| Crystal | Space group | Case | Theory | Electron work function [eV] |
|---|---|---|---|---|
| Bi3Te2Se2 | C2/m | (110) surface, 12.5 Å film | r2SCAN | 4.1 |